Relaxed structures from a DFT study of these cases:
- H2 adsorbed on methylated amorphous SiO2 (a model of SiOCH), with 2.8 Si-CH3 and 1.4 OH per nm², carrying the product of O-H* + Mo(PhEt)2 → O-Mo(PhEt)(PhEt·H)*
- the reaction Mo(PhEt)(PhEt·H)* + H2 → MoH(PhEt)* + PhEt·H2 on methylated amorphous SiO2 (a model of SiOCH), with 2.8 Si-CH3 and 1.4 OH per nm², carrying the product of O-H* + Mo(PhEt)2 → O-Mo(PhEt)(PhEt·H)*
- the reaction Mo(PhEt)(PhEt·H)* + H2 → MoH(PhEt)(PhEt·H)* + H* (with that H on an atom that held the fragment) on methylated amorphous SiO2 (a model of SiOCH), with 2.8 Si-CH3 and 1.4 OH per nm², carrying the product of O-H* + Mo(PhEt)2 → O-Mo(PhEt)(PhEt·H)*
- the reaction Mo(PhEt)(PhEt·H)* + H2 → Mo(PhEt·H)(H2)* + PhEt (with the co-reactant's H-H bond parted) on methylated amorphous SiO2 (a model of SiOCH), with 2.8 Si-CH3 and 1.4 OH per nm², carrying the product of O-H* + Mo(PhEt)2 → O-Mo(PhEt)(PhEt·H)*

They can include metastable forms and reference structures, such as a clean host or a free molecule. Learned potentials proposed many of the starting structures, and made any amorphous part.

A slab (C20H42MoO56Si29), relaxed in r2SCAN+rVV10 with the first 34 atoms held:
148
Lattice="12.0481 0 0 -0.1842 12.0409 0 0 0 30" pbc="T T F"
H 6.495 8.504 6
H 1.397 2.37 6.221
H 5.891 4.253 6.189
H 11.44 11.547 6.236
O 0.269 11.59 6.618
O 0.771 2.226 6.933
O 8.161 3.645 7.092
H 10.634 4.226 7.212
Si 6.606 3.958 7.436
Si 6.571 8.685 7.449
Si 0.771 0.764 7.654
O 7.192 10.182 7.744
H 2.94 4.14 7.884
Si 9.444 3.98 8.027
O 5.941 2.668 8.148
O 7.549 7.546 8.092
O 5.076 8.57 8.086
O 2.237 0.405 8.21
O 6.488 5.182 8.481
O 9.145 0.083 8.704
O 11.695 0.874 8.784
O 9.067 5.368 8.81
O 3.884 10.753 8.875
O 9.703 2.679 8.951
Si 7.654 6.183 8.968
Si 7.948 10.878 9
Si 3.326 0.06 9.346
Si 10.2 1.178 9.301
Si 4.285 9.267 9.312
O 8.806 9.659 9.647
O 2.968 8.441 9.835
O 6.863 11.426 10.101
O 5.329 9.28 10.562
O 2.308 11.819 10.685
Si 3.018 4.298 9.326
O 3.032 5.894 9.447
O 4.472 1.162 9.66
Si 5.365 2.513 9.667
O 4.38 3.742 9.991
O 1.799 3.609 10.145
O 7.31 6.463 10.515
Si 2.854 7.016 10.563
O 6.534 2.625 10.799
O 10.314 1.084 10.905
O 1.398 6.774 11.243
Si 9.184 9.498 11.227
O 11.723 3.242 11.523
O 10.636 10.084 11.549
O 4.132 7.023 11.575
Si 1.291 3.308 11.655
O 9.02 7.976 11.723
Si 7.074 11.479 11.714
O 9.029 3.165 11.844
Si 10.45 2.334 11.929
Si 7.683 7.086 11.95
Si 4.974 8.388 11.911
Si 7.574 2.422 12.028
Si 2 0.294 12.129
O 7.921 0.853 12.071
O 8.129 10.34 12.105
O 1.983 1.932 12.204
O 0.301 11.87 12.351
O 6.41 7.946 12.518
O 1.66 4.572 12.638
Si 1.129 6.119 12.706
O 5.829 11.292 12.73
O 3.992 9.234 12.868
Si 11.391 10.68 12.851
O 8.015 5.948 13.024
O 2.726 11.587 13.246
O 11.662 6.145 13.295
O 0.242 9.42 13.342
O 10.715 1.875 13.434
O 7.045 2.785 13.518
O 1.895 7.176 13.689
H 9.266 3.844 13.859
Si 3.356 10.26 13.949
O 10.415 11.336 13.978
Si 1.116 8.477 14.324
Si 5.937 11.279 14.392
Si 10.331 0.819 14.62
Si 8.478 5.771 14.575
H 7.111 9.174 14.644
O 9.104 4.267 14.711
H 8.268 10.496 14.763
O 6.174 0.758 14.911
O 8.731 1.069 14.863
H 1.264 1.901 14.95
Si 7.33 1.9 14.896
Si 11.293 6.468 14.885
O 9.705 6.793 14.941
O 2.288 9.441 14.87
O 4.518 10.716 14.949
C 7.263 10.182 15.033
H 0.966 11.523 15.23
H 2.961 1.643 15.376
H 6.185 5.564 15.411
O 0.057 7.829 15.366
C 1.924 1.522 15.731
H 11.44 4.136 15.726
C 7.074 6.122 15.707
H 6.835 7.187 15.657
H 0.927 5.022 15.808
O 11.154 1.123 15.912
C 1.566 0.09 16.021
C 11.893 5.101 15.955
H 7.18 10.145 16.123
H 6.124 3.392 16.408
C 7.056 2.826 16.462
H 10.006 9.281 16.498
H 7.865 3.5 16.724
H 7.31 5.882 16.744
C 1.634 2.229 17.024
H 1.387 3.281 17.027
H 11.728 5.328 17.011
C 1.774 11.492 17.186
H 6.935 2.085 17.256
H 1.777 10.411 17.27
H 9.108 11.384 17.319
H 9.851 7.789 17.409
C 9.761 8.873 17.479
Mo 0.042 0.635 17.742
H 8.716 9.102 17.697
H 9.307 1.756 17.753
H 9.621 4.644 17.972
C 9.758 11.761 18.098
C 2.048 1.651 18.225
C 2.252 0.245 18.334
C 9.923 1.123 18.378
H 11.709 9.084 18.373
H 9.267 4.978 18.534
H 4.6 11.314 18.548
C 10.681 9.414 18.558
C 10.678 10.908 18.712
H 2.121 2.246 19.13
C 10.797 1.722 19.296
H 4.722 0.815 19.399
H 10.747 2.778 19.518
H 10.401 8.983 19.529
C 2.711 11.688 19.546
C 4.235 11.809 19.45
H 2.435 10.634 19.63
C 11.585 11.525 19.635
C 11.732 0.871 19.946
H 0.287 10.899 20.103
H 4.719 11.354 20.316
H 2.543 0.15 20.454
H 0.39 1.285 20.654

A slab (C20H42MoO56Si29), relaxed in r2SCAN+rVV10 with the first 34 atoms held:
148
Lattice="12.0481 0 0 -0.1842 12.0409 0 0 0 30" pbc="T T F"
H 6.495 8.504 6
H 1.397 2.37 6.221
H 5.891 4.253 6.189
H 11.44 11.547 6.236
O 0.269 11.59 6.618
O 0.771 2.226 6.933
O 8.161 3.645 7.092
H 10.634 4.226 7.212
Si 6.606 3.958 7.436
Si 6.571 8.685 7.449
Si 0.771 0.764 7.654
O 7.192 10.182 7.744
H 2.94 4.14 7.884
Si 9.444 3.98 8.027
O 5.941 2.668 8.148
O 7.549 7.546 8.092
O 5.076 8.57 8.086
O 2.237 0.405 8.21
O 6.488 5.182 8.481
O 9.145 0.083 8.704
O 11.695 0.874 8.784
O 9.067 5.368 8.81
O 3.884 10.753 8.875
O 9.703 2.679 8.951
Si 7.654 6.183 8.968
Si 7.948 10.878 9
Si 3.326 0.06 9.346
Si 10.2 1.178 9.301
Si 4.285 9.267 9.312
O 8.806 9.659 9.647
O 2.968 8.441 9.835
O 6.863 11.426 10.101
O 5.329 9.28 10.562
O 2.308 11.819 10.685
Si 3.014 4.295 9.33
O 3.015 5.892 9.456
O 4.474 1.163 9.664
Si 5.369 2.515 9.671
O 4.381 3.744 9.99
O 1.801 3.604 10.158
O 7.307 6.469 10.513
Si 2.854 7.019 10.57
O 6.538 2.637 10.81
O 10.32 1.082 10.905
Si 9.198 9.492 11.218
O 1.41 6.787 11.275
O 11.728 3.237 11.548
O 10.663 10.064 11.502
O 4.141 7.022 11.572
Si 1.295 3.309 11.671
O 9.025 7.973 11.721
Si 7.083 11.468 11.716
O 9.043 3.147 11.889
Si 7.681 7.094 11.946
Si 4.974 8.389 11.911
Si 10.467 2.31 11.953
Si 7.576 2.412 12.041
Si 2.011 0.297 12.129
O 7.922 0.847 12.052
O 8.155 10.343 12.102
O 1.988 1.932 12.22
O 0.32 11.854 12.349
O 6.412 7.961 12.516
O 1.667 4.574 12.651
Si 1.143 6.122 12.734
O 5.853 11.273 12.749
Si 11.421 10.64 12.81
O 3.982 9.225 12.87
O 7.998 5.957 13.023
O 2.758 11.598 13.234
O 11.671 6.151 13.313
O 0.282 9.377 13.267
O 10.764 1.814 13.442
O 7.054 2.751 13.541
O 1.911 7.168 13.731
H 9.217 3.876 13.764
Si 3.361 10.266 13.944
O 10.427 11.256 13.937
Si 1.122 8.485 14.319
Si 5.957 11.249 14.413
Si 10.351 0.728 14.594
O 9.156 4.286 14.638
Si 8.482 5.771 14.566
H 7.068 9.117 14.649
O 8.747 0.979 14.787
H 8.27 10.398 14.753
Si 7.377 1.847 14.901
Si 11.273 6.494 14.89
O 9.684 6.823 14.941
O 2.265 9.487 14.873
O 6.201 0.725 14.951
C 7.261 10.117 15.043
O 4.526 10.696 14.953
H 1.424 11.992 15.163
H 1.002 2.307 15.31
O 0.032 7.867 15.349
H 6.21 5.465 15.419
H 11.438 4.169 15.666
C 7.078 6.055 15.716
H 6.794 7.109 15.688
O 11.135 0.968 15.924
H 2.67 2.45 15.872
H 0.86 5.1 16.029
C 11.816 5.135 15.999
C 1.754 0.481 16.092
C 1.694 1.983 16.087
H 7.197 10.07 16.134
C 7.26 2.75 16.498
H 6.372 3.381 16.546
H 8.142 3.351 16.704
H 7.334 5.806 16.747
H 10.518 9.655 16.687
H 8.968 11.594 16.936
H 11.462 5.309 17.018
H 4.339 9.091 17.094
H 2.349 10.776 17.096
C 2.038 11.811 17.184
H 7.161 1.989 17.277
C 1.145 2.345 17.437
H 0.827 8.793 17.415
C 10.62 10.345 17.515
H 0.576 3.256 17.566
Mo 12.04 0.204 17.668
H 4.401 8.687 17.716
C 9.694 11.398 17.715
H 10.922 7.499 18.276
C 0.482 8.943 18.438
C 2.175 0.379 18.475
C 11.648 10.154 18.493
C 1.582 1.674 18.565
H 4.665 11.9 18.633
C 10.02 0.327 18.729
H 9.356 1.178 18.778
H 0.396 6.817 18.865
C 11.79 7.69 18.909
H 1.365 9.105 19.061
C 4.397 0.201 19.566
H 4.496 1.288 19.604
H 1.385 2.071 19.556
H 2.673 10.737 19.607
C 11.681 11.031 19.609
C 2.74 11.828 19.63
C 11.076 0.17 19.674
H 11.437 7.804 19.937
H 0.439 10.908 20.323
H 4.777 11.816 20.398
H 11.184 0.861 20.499
H 2.488 0.122 20.576

A slab (C20H40MoO56Si29), relaxed in r2SCAN+rVV10 with the first 34 atoms held:
146
Lattice="12.0481 0 0 -0.1842 12.0409 0 0 0 30" pbc="T T F"
H 6.495 8.504 6
H 1.397 2.37 6.221
H 5.891 4.253 6.189
H 11.44 11.547 6.236
O 0.269 11.59 6.618
O 0.771 2.226 6.933
O 8.161 3.645 7.092
H 10.634 4.226 7.212
Si 6.606 3.958 7.436
Si 6.571 8.685 7.449
Si 0.771 0.764 7.654
O 7.192 10.182 7.744
H 2.94 4.14 7.884
Si 9.444 3.98 8.027
O 5.941 2.668 8.148
O 7.549 7.546 8.092
O 5.076 8.57 8.086
O 2.237 0.405 8.21
O 6.488 5.182 8.481
O 9.145 0.083 8.704
O 11.695 0.874 8.784
O 9.067 5.368 8.81
O 3.884 10.753 8.875
O 9.703 2.679 8.951
Si 7.654 6.183 8.968
Si 7.948 10.878 9
Si 3.326 0.06 9.346
Si 10.2 1.178 9.301
Si 4.285 9.267 9.312
O 8.806 9.659 9.647
O 2.968 8.441 9.835
O 6.863 11.426 10.101
O 5.329 9.28 10.562
O 2.308 11.819 10.685
Si 3.015 4.295 9.33
O 3.016 5.891 9.456
O 4.474 1.163 9.664
Si 5.368 2.515 9.671
O 4.382 3.744 9.99
O 1.802 3.601 10.156
O 7.306 6.468 10.514
Si 2.853 7.019 10.569
O 6.539 2.637 10.807
O 10.319 1.082 10.905
Si 9.197 9.491 11.218
O 1.408 6.785 11.272
O 11.727 3.238 11.543
O 10.663 10.06 11.503
O 4.139 7.023 11.573
Si 1.295 3.307 11.669
O 9.023 7.973 11.721
Si 7.083 11.468 11.715
O 9.043 3.147 11.888
Si 7.68 7.094 11.947
Si 4.973 8.39 11.911
Si 10.467 2.312 11.951
Si 7.576 2.413 12.039
Si 2.009 0.294 12.13
O 7.922 0.848 12.052
O 8.155 10.343 12.101
O 1.985 1.93 12.22
O 0.318 11.849 12.346
O 6.411 7.959 12.516
O 1.668 4.572 12.648
Si 1.142 6.119 12.731
O 5.852 11.274 12.747
Si 11.419 10.637 12.811
O 3.982 9.227 12.87
O 7.999 5.957 13.024
O 2.75 11.596 13.24
O 11.671 6.146 13.311
O 0.277 9.375 13.275
O 10.768 1.817 13.439
O 7.05 2.754 13.537
O 1.911 7.164 13.728
H 9.218 3.873 13.762
Si 3.36 10.263 13.949
O 10.424 11.258 13.935
Si 1.122 8.479 14.321
Si 5.955 11.25 14.412
Si 10.351 0.732 14.589
O 9.155 4.281 14.636
Si 8.484 5.767 14.566
H 7.073 9.121 14.638
H 8.271 10.405 14.749
O 8.747 0.985 14.781
O 6.202 0.726 14.948
Si 7.375 1.85 14.897
Si 11.277 6.483 14.891
O 9.689 6.814 14.947
O 2.266 9.479 14.875
C 7.262 10.119 15.038
O 4.525 10.698 14.954
H 1.421 11.897 15.228
H 1.058 2.229 15.337
H 6.211 5.466 15.419
O 0.036 7.855 15.353
H 11.451 4.152 15.652
C 7.08 6.053 15.717
H 6.8 7.108 15.688
O 11.137 0.971 15.918
H 2.715 2.328 15.94
H 0.869 5.087 16.024
C 11.824 5.118 15.992
C 1.721 1.892 16.136
H 7.199 10.066 16.128
C 1.736 0.39 16.158
C 7.258 2.751 16.495
H 6.372 3.384 16.542
H 8.141 3.35 16.704
H 7.335 5.803 16.747
H 10.365 9.688 16.681
H 8.884 11.683 16.896
H 11.467 5.282 17.011
H 2.245 10.673 17.198
H 7.153 1.988 17.272
C 1.963 11.718 17.27
C 1.15 2.29 17.466
H 0.629 8.733 17.473
C 10.475 10.375 17.51
H 0.607 3.221 17.566
Mo 11.963 0.184 17.689
C 9.586 11.462 17.69
H 10.657 7.507 18.245
C 0.255 8.897 18.484
C 11.473 10.145 18.512
C 2.075 0.299 18.554
C 1.526 1.616 18.613
C 9.93 0.389 18.702
H 9.3 1.267 18.733
H 4.549 11.761 18.836
H 0.07 6.781 18.928
C 11.495 7.676 18.925
H 1.121 9.021 19.14
H 1.308 2.028 19.594
C 11.513 11.021 19.628
C 4.245 0.075 19.745
C 10.957 0.191 19.672
H 2.484 10.647 19.721
C 2.577 11.736 19.743
H 4.367 1.159 19.786
H 11.089 7.815 19.929
H 0.245 10.864 20.363
H 11.077 0.88 20.497
H 4.575 11.68 20.604
H 2.292 0.045 20.667

A slab (C12H30MoO56Si29), relaxed in r2SCAN+rVV10 with the first 34 atoms held:
128
Lattice="12.0481 0 0 -0.1842 12.0409 0 0 0 30" pbc="T T F"
H 6.495 8.504 6
H 1.397 2.37 6.221
H 5.891 4.253 6.189
H 11.44 11.547 6.236
O 0.269 11.59 6.618
O 0.771 2.226 6.933
O 8.161 3.645 7.092
H 10.634 4.226 7.212
Si 6.606 3.958 7.436
Si 6.571 8.685 7.449
Si 0.771 0.764 7.654
O 7.192 10.182 7.744
H 2.94 4.14 7.884
Si 9.444 3.98 8.027
O 5.941 2.668 8.148
O 7.549 7.546 8.092
O 5.076 8.57 8.086
O 2.237 0.405 8.21
O 6.488 5.182 8.481
O 9.145 0.083 8.704
O 11.695 0.874 8.784
O 9.067 5.368 8.81
O 3.884 10.753 8.875
O 9.703 2.679 8.951
Si 7.654 6.183 8.968
Si 7.948 10.878 9
Si 3.326 0.06 9.346
Si 10.2 1.178 9.301
Si 4.285 9.267 9.312
O 8.806 9.659 9.647
O 2.968 8.441 9.835
O 6.863 11.426 10.101
O 5.329 9.28 10.562
O 2.308 11.819 10.685
Si 3.014 4.298 9.331
O 3.015 5.894 9.463
O 4.473 1.163 9.661
Si 5.366 2.514 9.67
O 4.382 3.744 9.99
O 1.8 3.605 10.154
O 7.304 6.465 10.514
Si 2.851 7.022 10.577
O 6.532 2.624 10.814
O 10.32 1.086 10.904
Si 9.202 9.481 11.214
O 1.407 6.79 11.282
O 11.723 3.256 11.539
O 10.676 10.034 11.487
O 4.137 7.027 11.58
Si 1.293 3.315 11.668
O 9.02 7.966 11.719
Si 7.093 11.466 11.714
Si 10.46 2.332 11.928
O 9.034 3.156 11.87
Si 4.97 8.396 11.914
Si 7.575 2.409 12.041
Si 7.675 7.09 11.95
Si 2.004 0.296 12.133
O 7.934 0.844 12.065
O 8.171 10.347 12.097
O 1.97 1.932 12.214
O 0.311 11.841 12.332
O 6.409 7.962 12.517
O 1.669 4.575 12.65
Si 1.143 6.125 12.744
O 5.862 11.267 12.742
Si 11.432 10.615 12.792
O 3.978 9.246 12.859
O 7.995 5.954 13.028
O 11.674 6.142 13.329
O 0.277 9.365 13.286
O 2.74 11.614 13.254
O 10.747 1.824 13.419
O 7.068 2.749 13.545
O 1.913 7.165 13.741
H 9.214 3.879 13.758
Si 3.35 10.274 13.945
O 10.398 11.247 13.888
Si 1.125 8.48 14.347
Si 5.966 11.238 14.406
Si 10.319 0.703 14.507
O 9.157 4.277 14.637
Si 8.484 5.767 14.572
H 7.064 9.108 14.701
H 8.277 10.38 14.733
O 8.771 1.006 14.848
O 6.217 0.718 14.937
Si 7.372 1.857 14.917
Si 11.28 6.493 14.909
O 9.689 6.81 14.948
O 2.278 9.477 14.871
O 4.529 10.706 14.941
C 7.271 10.121 15.05
H 6.216 5.444 15.426
O 0.041 7.856 15.372
H 11.465 4.16 15.687
C 7.078 6.046 15.718
H 6.783 7.096 15.677
O 11.214 0.896 15.833
H 0.88 5.112 16.025
C 11.835 5.131 16.016
H 3.615 0.652 16.077
H 2.698 2.993 16.051
H 7.232 10.124 16.142
C 7.213 2.761 16.504
H 6.286 3.333 16.548
H 0.836 11.333 16.63
H 8.053 3.42 16.707
C 2.433 2.314 16.849
H 7.332 5.813 16.752
Mo 0.723 0.945 16.897
C 2.956 0.984 16.868
H 11.496 5.308 17.039
H 3.006 10.33 16.993
H 7.165 2.003 17.29
H 5.117 11.452 17.731
C 1.632 2.743 17.941
H 1.132 3.701 17.863
C 2.661 0.119 17.954
C 3.072 10.782 17.981
H 4.973 9.832 18.422
C 4.536 10.833 18.419
H 2.493 10.15 18.661
C 1.66 0.483 18.885
C 1.123 1.805 18.877
H 4.64 11.255 19.42
H 0.392 2.103 19.615
H 1.136 11.806 19.618

A molecule (C8H12), relaxed in r2SCAN+rVV10:
20
C8H12
H 1.243 -0.513 -3.106
C 0.075 0.846 2.59
C -1.021 0.282 1.684
C -0.528 -0.013 0.298
C -0.122 1.115 -0.541
C 0.61 0.933 -1.647
C 1.052 -0.448 -2.033
C 0.019 -1.49 -1.611
C -0.45 -1.255 -0.204
H 0.887 0.124 2.702
H 0.501 1.759 2.171
H -0.315 1.081 3.581
H -1.842 1.007 1.624
H -1.435 -0.628 2.124
H -0.411 2.115 -0.231
H 0.937 1.779 -2.24
H 2.012 -0.659 -1.536
H 0.429 -2.495 -1.722
H -0.793 -2.102 0.383
H -0.85 -1.437 -2.286

A slab (C20H42MoO56Si29), relaxed in r2SCAN+rVV10 with the first 34 atoms held:
148
Lattice="12.0481 0 0 -0.1842 12.0409 0 0 0 30" pbc="T T F"
H 6.495 8.504 6
H 1.397 2.37 6.221
H 5.891 4.253 6.189
H 11.44 11.547 6.236
O 0.269 11.59 6.618
O 0.771 2.226 6.933
O 8.161 3.645 7.092
H 10.634 4.226 7.212
Si 6.606 3.958 7.436
Si 6.571 8.685 7.449
Si 0.771 0.764 7.654
O 7.192 10.182 7.744
H 2.94 4.14 7.884
Si 9.444 3.98 8.027
O 5.941 2.668 8.148
O 7.549 7.546 8.092
O 5.076 8.57 8.086
O 2.237 0.405 8.21
O 6.488 5.182 8.481
O 9.145 0.083 8.704
O 11.695 0.874 8.784
O 9.067 5.368 8.81
O 3.884 10.753 8.875
O 9.703 2.679 8.951
Si 7.654 6.183 8.968
Si 7.948 10.878 9
Si 3.326 0.06 9.346
Si 10.2 1.178 9.301
Si 4.285 9.267 9.312
O 8.806 9.659 9.647
O 2.968 8.441 9.835
O 6.863 11.426 10.101
O 5.329 9.28 10.562
O 2.308 11.819 10.685
Si 3.015 4.295 9.33
O 3.017 5.892 9.456
O 4.474 1.163 9.664
Si 5.368 2.515 9.671
O 4.382 3.744 9.991
O 1.802 3.603 10.156
O 7.307 6.468 10.514
Si 2.853 7.019 10.57
O 6.538 2.637 10.808
O 10.319 1.082 10.905
Si 9.197 9.492 11.218
O 1.408 6.786 11.272
O 11.727 3.239 11.542
O 10.663 10.06 11.503
O 4.139 7.023 11.574
Si 1.294 3.308 11.669
O 9.023 7.973 11.721
Si 7.083 11.469 11.715
Si 10.467 2.313 11.95
O 9.043 3.148 11.888
Si 7.68 7.094 11.947
Si 4.973 8.391 11.912
Si 7.576 2.414 12.039
Si 2.009 0.295 12.13
O 7.923 0.848 12.051
O 8.155 10.344 12.101
O 1.984 1.931 12.22
O 0.317 11.851 12.345
O 6.411 7.96 12.516
O 1.667 4.573 12.649
Si 1.141 6.12 12.731
O 5.852 11.276 12.748
Si 11.42 10.638 12.81
O 3.982 9.228 12.871
O 7.999 5.958 13.025
O 2.749 11.597 13.241
O 11.67 6.15 13.31
O 0.28 9.377 13.273
O 10.768 1.817 13.438
O 7.052 2.754 13.538
O 1.91 7.165 13.728
H 9.218 3.874 13.761
Si 3.36 10.265 13.949
O 10.425 11.258 13.934
Si 1.123 8.481 14.321
Si 5.955 11.251 14.412
Si 10.351 0.731 14.587
O 9.156 4.281 14.636
Si 8.484 5.768 14.567
H 7.071 9.121 14.634
O 8.748 0.984 14.78
H 8.269 10.404 14.75
O 6.203 0.727 14.949
Si 7.377 1.85 14.898
Si 11.277 6.487 14.89
O 9.689 6.816 14.947
O 2.266 9.481 14.876
C 7.26 10.118 15.037
O 4.525 10.701 14.954
H 1.438 11.896 15.236
H 1.057 2.226 15.326
H 6.211 5.467 15.42
O 0.035 7.86 15.352
H 11.451 4.156 15.652
C 7.081 6.053 15.718
H 6.801 7.108 15.689
O 11.138 0.972 15.915
H 2.714 2.336 15.927
H 0.873 5.089 16.011
C 11.828 5.122 15.99
C 1.721 1.899 16.128
H 7.195 10.062 16.127
C 1.743 0.398 16.162
C 7.264 2.751 16.497
H 6.38 3.387 16.545
H 8.15 3.346 16.706
H 7.337 5.803 16.748
H 10.394 9.689 16.676
H 8.888 11.664 16.885
H 11.48 5.287 17.012
H 2.245 10.692 17.222
H 7.158 1.988 17.273
C 1.961 11.737 17.283
C 1.149 2.307 17.454
H 0.616 3.244 17.544
H 0.66 8.763 17.468
C 10.49 10.374 17.508
Mo 11.961 0.197 17.69
C 9.589 11.451 17.682
H 10.703 7.51 18.241
C 0.286 8.919 18.48
C 11.487 10.156 18.513
C 2.067 0.327 18.563
C 1.52 1.645 18.609
C 9.916 0.379 18.696
H 9.273 1.247 18.726
H 0.129 6.797 18.91
C 11.543 7.685 18.917
H 4.544 11.817 18.853
H 10.797 3.237 19.022
H 1.151 9.052 19.135
H 10.621 3.809 19.467
H 1.306 2.072 19.584
C 11.512 11.032 19.629
C 10.94 0.192 19.671
H 2.491 10.691 19.747
C 4.236 0.136 19.759
H 4.346 1.222 19.787
C 2.572 11.781 19.758
H 11.14 7.811 19.925
H 0.247 10.888 20.365
H 11.047 0.883 20.496
H 4.571 11.757 20.622
H 2.282 0.094 20.679

A slab (C20H42MoO56Si29), relaxed in r2SCAN+rVV10 with the first 34 atoms held:
148
Lattice="12.0481 0 0 -0.1842 12.0409 0 0 0 30" pbc="T T F"
H 6.495 8.504 6
H 1.397 2.37 6.221
H 5.891 4.253 6.189
H 11.44 11.547 6.236
O 0.269 11.59 6.618
O 0.771 2.226 6.933
O 8.161 3.645 7.092
H 10.634 4.226 7.212
Si 6.606 3.958 7.436
Si 6.571 8.685 7.449
Si 0.771 0.764 7.654
O 7.192 10.182 7.744
H 2.94 4.14 7.884
Si 9.444 3.98 8.027
O 5.941 2.668 8.148
O 7.549 7.546 8.092
O 5.076 8.57 8.086
O 2.237 0.405 8.21
O 6.488 5.182 8.481
O 9.145 0.083 8.704
O 11.695 0.874 8.784
O 9.067 5.368 8.81
O 3.884 10.753 8.875
O 9.703 2.679 8.951
Si 7.654 6.183 8.968
Si 7.948 10.878 9
Si 3.326 0.06 9.346
Si 10.2 1.178 9.301
Si 4.285 9.267 9.312
O 8.806 9.659 9.647
O 2.968 8.441 9.835
O 6.863 11.426 10.101
O 5.329 9.28 10.562
O 2.308 11.819 10.685
Si 3.014 4.295 9.33
O 3.014 5.892 9.457
O 4.474 1.163 9.664
Si 5.368 2.516 9.67
O 4.381 3.744 9.99
O 1.801 3.601 10.155
O 7.307 6.467 10.514
Si 2.852 7.019 10.57
O 6.538 2.639 10.806
O 10.319 1.082 10.905
Si 9.198 9.492 11.218
O 1.407 6.786 11.273
O 11.727 3.239 11.542
O 10.664 10.06 11.504
O 4.138 7.023 11.573
Si 1.295 3.307 11.668
O 9.023 7.974 11.721
Si 7.083 11.47 11.715
Si 10.467 2.314 11.949
O 9.043 3.149 11.886
Si 7.68 7.094 11.947
Si 4.973 8.391 11.911
O 7.921 0.85 12.049
Si 7.575 2.415 12.037
Si 2.009 0.295 12.131
O 8.156 10.346 12.101
O 1.985 1.93 12.219
O 0.317 11.851 12.346
O 6.411 7.96 12.516
O 1.668 4.572 12.648
Si 1.141 6.119 12.732
O 5.853 11.274 12.748
Si 11.42 10.639 12.811
O 3.982 9.229 12.87
O 8 5.959 13.026
O 2.75 11.597 13.242
O 11.671 6.146 13.315
O 0.279 9.377 13.276
O 10.767 1.819 13.438
O 7.049 2.757 13.535
O 1.911 7.164 13.729
H 9.22 3.875 13.761
Si 3.36 10.264 13.949
O 10.425 11.26 13.936
Si 1.123 8.48 14.321
Si 5.955 11.251 14.412
Si 10.347 0.734 14.586
O 9.156 4.281 14.637
Si 8.484 5.768 14.568
H 7.074 9.124 14.64
O 8.743 0.985 14.774
H 8.271 10.408 14.752
O 6.198 0.729 14.946
Si 7.372 1.852 14.894
Si 11.278 6.486 14.895
O 2.268 9.478 14.875
O 9.689 6.815 14.95
C 7.262 10.122 15.04
O 4.526 10.699 14.954
H 1.391 11.853 15.235
H 1.069 2.198 15.31
H 6.21 5.47 15.42
O 0.037 7.859 15.354
H 11.438 4.159 15.677
C 7.082 6.053 15.72
H 6.805 7.109 15.694
O 11.128 0.978 15.917
H 2.731 2.275 15.905
H 0.871 5.084 16.014
C 11.826 5.125 16.001
C 1.729 1.861 16.111
H 7.197 10.07 16.13
C 1.718 0.359 16.155
C 7.257 2.751 16.493
H 6.372 3.386 16.541
H 8.141 3.348 16.702
H 7.337 5.799 16.75
H 10.321 9.711 16.699
H 8.86 11.722 16.908
H 11.489 5.306 17.023
H 2.207 10.648 17.22
H 7.152 1.988 17.27
C 1.938 11.697 17.277
C 1.172 2.289 17.437
H 0.652 3.233 17.523
H 0.586 8.745 17.487
C 10.44 10.401 17.525
Mo 11.948 0.196 17.69
C 9.562 11.498 17.701
H 10.613 7.519 18.241
C 0.21 8.91 18.498
C 11.437 10.164 18.526
C 2.06 0.297 18.553
C 1.533 1.624 18.593
C 9.916 0.426 18.71
H 9.288 1.305 18.744
H 4.531 11.757 18.848
H 0.019 6.795 18.942
C 11.442 7.69 18.931
H 10.898 3.317 19.078
H 1.075 9.026 19.156
H 10.825 3.904 19.532
H 1.321 2.056 19.566
C 11.489 11.045 19.638
C 10.943 0.222 19.678
H 2.46 10.655 19.739
C 2.556 11.744 19.75
C 4.225 0.08 19.753
H 4.348 1.164 19.783
H 11.025 7.828 19.93
H 0.219 10.884 20.374
H 11.067 0.913 20.501
H 4.552 11.694 20.617
H 2.269 0.064 20.669
